| crystal | space group | theory | wavelength at the reflectance minimum [nm] | minimum reflectance of the dip [%] |
|---|---|---|---|---|
| LaRuGeO | P4/nmm | r2SCAN+rVV10 | 700 | 22 |